Computed values

Formula; Space group; System; Theory; Remark; Result
cubic ZnSe; -; substitutional Re impurity at the Zn site, Δμ_Re = 0 eV, Δμ_Zn = 0 eV, relative to the elemental phases; r²SCAN with HSE06 band edges; not checked against measurements; "ΔE_f(q = +2) with the Fermi energy at the VBM 2.58 eV; ΔE_f(q = +1) with the Fermi energy at the VBM 3.13 eV; ΔE_f(q = 0) with the Fermi energy at the VBM 4.80 eV; ΔE_f(q = -1) with the Fermi energy at the VBM 7.60 eV; formation energy for E_F in the middle of the band gap 4.34 eV"
rhombohedral YOF; -; substitutional C impurity at the O site, under the most favourable growth conditions for the dopant, Δμ_C = -0.14 eV and Δμ_O = -5.94 eV relative to the elemental phases; r²SCAN with HSE06 band edges; "an unsure finite-size correction; not checked against measurements"; ΔE_f(q = +5) with the Fermi energy at the VBM -9.54 eV
tetragonal BaTiO3; -; substitutional Ir impurity at the Ba site, under the most favourable growth conditions for the dopant, Δμ_Ir = 0 eV and Δμ_Ba = -5.45 eV relative to the elemental phases; r²SCAN with HSE06 band edges; "the perfect host is probably unstable at 0 K; an unsure finite-size correction; not checked against measurements"; ΔE_f(q = +5) with the Fermi energy at the VBM -3.22 eV
YAl3N4; Cm; substitutional Re impurity at the Al site, ordered alloy, 2a site coordinated by 4 N at an average distance of 1.96 Å, under the growth conditions most favorable for this defect, Δμ_Re = 0 eV and Δμ_Al = -2.23 eV relative to the elemental phases; r²SCAN with HSE06 band edges; "the host itself is unstable; the chemical potentials are unsure; not checked against measurements"; "ΔE_f(q = +2) with the Fermi energy at the VBM -1.53 eV; ΔE_f(q = +1) with the Fermi energy at the VBM 0.68 eV; ΔE_f(q = 0) with the Fermi energy at the VBM 3.10 eV; ΔE_f(q = -1) with the Fermi energy at the VBM 5.95 eV; ΔE_f(q = -2) with the Fermi energy at the VBM 9.48 eV; ΔE_f(q = -3) with the Fermi energy at the VBM 13.76 eV"
Ge-I; -; substitutional Ti impurity, atoms exchanged with reservoirs of the pure elements; hybrid DFT (HSE06); "an unsure finite-size correction; a hybrid suits this metal reservoir poorly; not checked against measurements"; ΔE_f(q = -1) with the Fermi energy at the VBM 1.94 eV
orthorhombic perovskite PbZrO3; Pbam; substitutional W impurity at the Pb site, Wyckoff site 4h, coordinated by 8 O at an average distance of 2.73 Å, under the growth conditions most favorable for the defect, Δμ_W = -2.56 eV and Δμ_Pb = 0 eV relative to the elements; r²SCAN with HSE06 band edges; not checked against measurements; "ΔE_f(q = -3) with the Fermi energy at the VBM 15.36 eV; ΔE_f(q = -4) with the Fermi energy at the VBM 18.65 eV; formation energy for E_F in the middle of the band gap 2.29 eV"
cubic Dy2O3; -; substitutional C impurity at the O site, Δμ_C = 0 eV, Δμ_O = 0 eV, relative to the elemental phases; r²SCAN with HSE06 band edges; "the guest's 4f shell is frozen; not checked against measurements"; ΔE_f(q = +3) with the Fermi energy at the VBM 0.77 eV
corundum (Al2O3); -; substitutional Pt impurity at the Al site, under the most favourable growth conditions for the dopant, Δμ_Pt = 0 eV and Δμ_Al = -6.62 eV relative to the elemental phases; r²SCAN with HSE06 band edges; "an unsure finite-size correction; not checked against measurements"; ΔE_f(q = -5) with the Fermi energy at the VBM 35.20 eV
Aurivillius-phase SrBi2Ta2O9; Cmc2_1; substitutional Al impurity at the Ta site, under the most favourable growth conditions for the dopant, Δμ_Al = -6.73 eV and Δμ_Ta = -8.8 eV relative to the elemental phases; r²SCAN with HSE06 band edges; not checked against measurements; "ΔE_f(q = 0) with the Fermi energy at the VBM 2.61 eV; ΔE_f(q = -2) with the Fermi energy at the VBM 4.83 eV; formation energy for E_F in the middle of the band gap 1.06 eV"
InAlP2; P-4m2; substitutional Se impurity at the P site, under the most favourable growth conditions for the dopant, Δμ_Se = -0.83 eV and Δμ_P = -0.22 eV relative to the elemental phases; r²SCAN with HSE06 band edges; not checked against measurements; "ΔE_f(q = +1) with the Fermi energy at the VBM -0.81 eV; formation energy for E_F in the middle of the band gap 0.32 eV"
2H-MoSe2; -; substitutional Sr impurity at the Mo site, under the most favourable growth conditions for the dopant, Δμ_Sr = -4.74 eV and Δμ_Mo = -2.27 eV relative to the elemental phases; r²SCAN+rVV10 with HSE06 band edges; not checked against measurements; "ΔE_f(q = 0) with the Fermi energy at the VBM 5.59 eV; ΔE_f(q = -2) with the Fermi energy at the VBM 6.70 eV"
rhombohedral Bi2Te3; R-3m; Ir on Bi's site, in the growth that favours it most, with chemical potentials relative to the elements of -0.38 eV for Ir and -0.19 eV for Bi; r²SCAN+rVV10 with HSE06 band edges; "the defect may not keep this charge in a larger cell; not checked against measurements"; ΔE_f(q = +1) with the Fermi energy at the VBM 1.38 eV
As2Se3; C2/m; interstitial Au atom, at the chemical-potential limit giving the lowest formation energy, Δμ(Au) = -0.06 eV (elemental reference); r²SCAN+rVV10 with HSE06 band edges; "a lower state may be missing; the defect may not keep this charge in a larger cell; not checked against measurements"; ΔE_f(q = +2) with the Fermi energy at the VBM 0.89 eV
ferroelectric LiTaO3; -; substitutional Ag impurity at the Ta site, under the most favourable growth conditions for the dopant, Δμ_Ag = 0 eV and Δμ_Ta = -8.51 eV relative to the elemental phases; r²SCAN with HSE06 band edges; not checked against measurements; "ΔE_f(q = +4) with the Fermi energy at the VBM 1.42 eV; ΔE_f(q = +3) with the Fermi energy at the VBM 2.33 eV; ΔE_f(q = +2) with the Fermi energy at the VBM 3.27 eV; ΔE_f(q = +1) with the Fermi energy at the VBM 4.83 eV; ΔE_f(q = 0) with the Fermi energy at the VBM 5.05 eV; ΔE_f(q = -1) with the Fermi energy at the VBM 6.93 eV"
Al4Sb3As; P-43m; substitutional Na impurity at the Al site, alloy with ordered site occupancies, growth conditions best suited to forming the defect, μ_Na − μ_Na(elemental) = -0.88 eV, μ_Al − μ_Al(elemental) = -0.48 eV; r²SCAN+rVV10 with HSE06 band edges; "not converged with the cell's size; not checked against measurements"; ΔE_f(q = 0) with the Fermi energy at the VBM 2.48 eV
InAl7N8; Cm; interstitial Fe atom, ordered alloy, Δμ_Fe = -0.11 eV relative to the elemental phase; r²SCAN with HSE06 band edges; "a lower state may be missing; an unsure finite-size correction; not checked against measurements"; "ΔE_f(q = +4) with the Fermi energy at the VBM 0.26 eV; ΔE_f(q = +3) with the Fermi energy at the VBM -0.34 eV"
fluorite CeO2; -; substitutional Rh impurity at the Ce site, under the most favourable growth conditions for the dopant, Δμ_Rh = -0.41 eV and Δμ_Ce = -8.7 eV relative to the elemental phases; r²SCAN with HSE06 band edges; not checked against measurements; "ΔE_f(q = +6) with the Fermi energy at the VBM -3.83 eV; ΔE_f(q = +5) with the Fermi energy at the VBM -3.40 eV; ΔE_f(q = +4) with the Fermi energy at the VBM -2.23 eV; ΔE_f(q = +3) with the Fermi energy at the VBM -0.62 eV; ΔE_f(q = +2) with the Fermi energy at the VBM 0.64 eV; ΔE_f(q = +1) with the Fermi energy at the VBM 1.36 eV"
ScAl7N8; Cm; substitutional B impurity at the N site, ordered alloy, 2a site coordinated by 4 Al at an average distance of 1.94 Å, under the growth conditions most favorable for this defect, Δμ_B = -0.7 eV and Δμ_N = -3.05 eV relative to the elemental phases; r²SCAN with HSE06 band edges; "an unsure finite-size correction; the host itself is unstable; the chemical potentials are unsure; not checked against measurements"; ΔE_f(q = +6) with the Fermi energy at the VBM -4.46 eV
zinc-blende GeSi; F-43m; substitutional Pd impurity at the Si site, under the most favourable growth conditions for the dopant, Δμ_Pd = -1.02 eV and Δμ_Si = 0 eV relative to the elemental phases; r²SCAN with HSE06 band edges; not checked against measurements; "ΔE_f(q = +2) with the Fermi energy at the VBM 2.25 eV; ΔE_f(q = +1) with the Fermi energy at the VBM 1.92 eV"
GaAl3P4; P-43m; substitutional Ge impurity at the P site, alloy with ordered site occupancies, growth conditions best suited to forming the defect, μ_Ge − μ_Ge(elemental) = 0 eV, μ_P − μ_P(elemental) = -1.05 eV; r²SCAN with HSE06 band edges; not checked against measurements; "ΔE_f(q = +3) with the Fermi energy at the VBM 1.98 eV; ΔE_f(q = +1) with the Fermi energy at the VBM 1.22 eV; ΔE_f(q = -1) with the Fermi energy at the VBM 2.33 eV; formation energy for E_F in the middle of the band gap 1.18 eV"
luzonite Ga3AlAs4; -; substitutional Bi impurity at the Ga site, alloy with ordered site occupancies, growth conditions best suited to forming the defect, μ_Bi − μ_Bi(elemental) = 0 eV, μ_Ga − μ_Ga(elemental) = -0.85 eV; r²SCAN with HSE06 band edges; "the defect may not keep this charge in a larger cell; not checked against measurements"; ΔE_f(q = -1) with the Fermi energy at the VBM 3.88 eV
In3AlAs4; P-43m; Ir on Al's site, an ordered alloy, in the growth that favours it most, with chemical potentials relative to the elements of -1.1 eV for Ir and -0.93 eV for Al; r²SCAN+rVV10 with HSE06 band edges; "the defect may not keep this charge in a larger cell; not checked against measurements"; "ΔE_f(q = +3) with the Fermi energy at the VBM 2.92 eV; ΔE_f(q = -2) with the Fermi energy at the VBM 5.54 eV"
cubic AlSb; -; substitutional Se impurity at the Sb site, under the most favourable growth conditions for the dopant, Δμ_Se = -1.65 eV and Δμ_Sb = -0.48 eV relative to the elemental phases; r²SCAN+rVV10 with HSE06 band edges; "not converged with the cell's size; not checked against measurements"; ΔE_f(q = -1) with the Fermi energy at the VBM 3.42 eV
YAG (Y3Al5O12); -; substitutional Sc impurity at the Al site, substitutional 16a site bonded to 6 O, mean bond length at the site 1.92 Å, chemical-potential limit that minimises the formation energy, μ_Sc − μ_Sc(elemental) = -8.15 eV, μ_Al − μ_Al(elemental) = -6.85 eV; r²SCAN with HSE06 band edges; not checked against measurements; "ΔE_f(q = 0) with the Fermi energy at the VBM 0.20 eV; formation energy for E_F in the middle of the band gap 0.20 eV"